Calculated properties

TaTiC2 in P4/nmm, 2 + 2 superlattice; DFT-PBEsol; volume per atom 10.5 Å³/atom